First-principles data

spinel magnesium orthogermanate | r2SCAN, Reuss's bound at 300 K | Reuss bulk modulus at 300 K by r2SCAN: 169.7 GPa; vs observed: bulk modulus = 179 GPa (spinel, single crystal, 298 K, adiabatic)